First-principles data

A 2D form of CuAlI4 (+0.5% biaxial strain in its plane) was studied in HSE03, where its conduction band minimum below the vacuum level equals 4.21 eV.
Within SevenNet-0 (machine-learned potential), tetragonal Pb2SnRuO6 (P4/mmm, #123) is found to have a volume per atom of 13.5 Å³ per atom.
A sheet of Ga2TeSe was studied in GGA-PBEsol, where its avg. NN distance rNN equals 2.497 Å, its thickness t measured between outermost atomic centres equals 4.870 Å, its cell length a equals 3.903 Å and its mean distance between the gallium site and the 4 closest atoms equals 2.531 Å.
trigonal Zn4S3O (P3m1, #156) (+1% biaxial strain in the (0001) plane) was studied in PBE+D3(BJ), where its E(ε) − E(0) equals 1.887 meV/atom and its average in-plane stress (tensile positive) equals 1.449 GPa.
Within GGA-PBE, monoclinic Ti2MoPtSi4 (Pm, #6) (+3% biaxial strain in the (001) plane) (remark: doubtful: the average over energy may be far from the value at the Fermi level itself, and can even change the other way) is found to have a density of electronic states g(E) within roughly 0.2 eV on either side of the Fermi level of 0.673 states/eV per atom.
orthorhombic AlB3As4 (Imm2, #44) was studied in PBE+D3(BJ), where its density ρ equals 3.909 g cm⁻³, its avg. NN distance rNN equals 2.012 Å, its cell length a equals 3.518 Å, its b equals 13.84 Å, its unit-cell parameter c equals 6.265 Å and its mean first-shell distance at the As site equals 2.014 Å.
trigonal PbSi7C8 (P3m1, #156) was studied in GGA-PBE, where its density ρ equals 4.557 g cm⁻³, its avg. NN distance rNN equals 1.909 Å, its cell length a equals 3.167 Å, its unit-cell parameter c equals 20.96 Å and its mean distance between the lead site and the 4 closest atoms equals 2.178 Å.
orthorhombic Ag5CuSn2 (Pmm2, #25) was studied in r²SCAN, where its cell length a equals 4.733 Å, its b equals 5.894 Å, its unit-cell parameter c equals 5.189 Å, its density ρ equals 9.639 g cm⁻³, its avg. NN distance rNN equals 2.890 Å and its shortest Sn nearest-neighbour distance equals 2.879 Å.
trigonal InBP2 (P3m1, #156) was studied in DFT-LDA, where its density of electronic states g(E) within roughly 0.2 eV on either side of the Fermi level equals 0.142 states/eV per atom.
Within MACE-MPA-0 (machine-learned potential), orthorhombic PdPt (Imma, #74) is found to have an E_form of -0.04 eV per atom.
orthorhombic HfZr3CN3 (Amm2, #38) (-2.4% uniaxial strain along [001]) was studied in r²SCAN, where its volume per atom equals 12.0 Å³ per atom.
trigonal In3GaTe2Se2 (P3m1, #156) (-1% biaxial strain in the (0001) plane) was studied in HSE06@PBE, where its calculated electronic band gap equals 1.00 eV.